amorphous-phase TiSi<sub>2</sub>O<sub>6</sub>, one HCl molecule, at one cell's bottleneck, in a ring of 2 Ti, 4 Si and 6 O atoms, centred 1.8 Å from the nearest atom of the undisturbed glass, closest contact H to O 2.14 Å, at the transition state
functional: r2SCAN+rVV10
remark: a learned potential made the glass; for the intact gas, which may also react with the glass
Bader charge of the molecule: 0.02 e
bond length in the molecule: 1.279 Å
largest displacement of an atom of the glass: 0.87 Å
strain energy of the glass: 0.71 eV